{"formula": "α-cristobalite SiO2(101) surface with 4.9 single silanol groups per nm²", "case": "band of the Si-O stretch of OH bonded to Si (mixed with the bend of OH bonded to Si; motion of the slab's own bonds; 5 modes per cell) at the reacting site before the step O-H* + BCl3 → O-BCl2* + HCl, 1.6 nm² cell", "xc": "DFT-PBEsol", "remark": "not checked against measurements; rough, from few k-points", "infrared intensity (per cell, summed over both in-plane directions) [km/mol]": 610}